Calculated properties

## Sc2AlSb [Cmcm], on the lattice of Sc2SnSb
GGA-PBEsol results
Debye temperature derived from elastic moduli: 306.9 K

## NbIr2 [C2/m]
r²SCAN results
Debye temperature derived from elastic moduli: 345.9 K

## Cs2H2Te [C2/c]
r²SCAN results
Debye temperature derived from elastic moduli: 86.07 K

## K2PbBr6 [I4/m]
GGA-PBEsol results
Debye temperature derived from elastic moduli: 107.0 K